According to r2SCAN+rVV10, C9H14BrN [P2_1] has a hole mass (along a) of 0.95 m_e and a hole mass (along b) of 21 m_e.
At the r2SCAN+rVV10 level, HgBeTe2 [P-4m2] shows a hole mass (in the ab plane) of 0.37 m_e and a hole mass (along c) of 0.45 m_e.
At the r2SCAN meta-GGA level, CaBiO(CO3)F [Pcca] shows a hole mass (along a) of 7.0 m_e, a hole mass (along c) of 8.0 m_e and a hole mass (along b) of 27 m_e.
According to r2SCAN+rVV10, Ba4TeSe3 [Pmmm] has a hole mass (along b) of 0.65 m_e, a hole mass (along a) of 0.71 m_e and a hole mass (along c) of 1.0 m_e.
According to r2SCAN meta-GGA, Ca2GdRuO6 [Pc] has a hole mass (along b) of 3.1 m_e, a hole mass (at 8° from a) of 4.2 m_e and a hole mass (at 8° from the normal to the ab plane) of 12 m_e.
According to r2SCAN+rVV10, C18H12N6O4Zn [C2] has a hole mass (along a) of 5.4 m_e, a hole mass (along b) of 10 m_e and a hole mass (normal to the ab plane) of 15 m_e.
According to r2SCAN meta-GGA, RbSr2PuO5 [Immm] has a hole mass (along a) of 1.5 m_e, a hole mass (along c) of 9.3 m_e and a hole mass (along b) of 31 m_e.
According to r2SCAN meta-GGA, Cs4PoO5 [I4] has a hole mass (in the ab plane) of 32 m_e.
At the r2SCAN meta-GGA level, Sc2S3 [Fddd] shows a hole mass (along b) of 0.72 m_e, a hole mass (along a) of 0.80 m_e and a hole mass (along c) of 0.87 m_e.
At the r2SCAN+rVV10 level, Rb2HgSnSe4 [I-42m] shows a hole mass (in the ab plane) of 1.4 m_e and a hole mass (along c) of 1.3 m_e.
At the r2SCAN+rVV10 level, Sr2LaPaBi4 [P2/m] shows a hole mass (at 12° from [101]) of 0.22 m_e, a hole mass (along b) of 0.57 m_e and a hole mass (at 11° from [10−1]) of 2.1 m_e.
According to r2SCAN+rVV10, Ba2P7Cl [P2_1/m] has a hole mass (along b) of 0.22 m_e, a hole mass (at 4° from a) of 2.7 m_e and a hole mass (at 4° from the normal to the ab plane) of 25 m_e.
According to r2SCAN+rVV10, SrTbAuTe3 [Cmcm] has a hole mass (along a) of 0.18 m_e, a hole mass (along c) of 0.76 m_e and a hole mass (along b) of 1.1 m_e.
According to r2SCAN meta-GGA, Li3PbF7 [Cm] has a hole mass (at 10° from the normal to the ab plane) of 2.0 m_e, a hole mass (along b) of 4.9 m_e and a hole mass (at 10° from a) of 44 m_e.
At the r2SCAN+rVV10 level, Tl2Cu2TiTe4 [C222] shows a hole mass (along b) of 0.53 m_e, a hole mass (along c) of 1.2 m_e and a hole mass (along a) of 1.3 m_e.
According to r2SCAN+U, Li2CdMoF8 [C2/m] has a hole mass (along b) of 6.2 m_e and a hole mass (along a) of 12 m_e.